| Formula | Space group | Theory | Result |
|---|---|---|---|
| GeS | #44 | r²SCAN+rVV10 | electron band mass 0.29 m0 |
| Ag₅I₄Cl | #160 | r²SCAN+rVV10 | me* (∥ ab) 0.27 m0; electron effective mass me* along the c direction 0.24 m0 |